DFT results

With rev-vdW-DF2, we obtain for AlI2* + CuI* → AlI3* + Cu* on Al/Cu-terminated η2-CuAl(001) (b < c < a setting) (remark: a lower path, on which other bonds change too, may exist) a Cu-I distance in the transition state (breaking bond) of 3.55 Å, a Al-I distance in the transition state (forming bond) of 3.45 Å, a magnitude of the transition state's imaginary frequency (rigid slab) of 42 cm-1, a net Bader charge on the adsorbate in the transition state of -1.16 e and a zero-point correction to the forward barrier of -0.01 eV.